Computed values

We ran r2SCAN on Au<sub>2</sub>GeO<sub>3</sub> (Imm2) and found that its formation energy is -0.57 eV/atom.
We ran HSE06 on Si<sub>3</sub>Ge<sub>7</sub> (I-4m2) (+0.8% uniaxial strain along [100]) and found that its calculated band gap is 0.86 eV.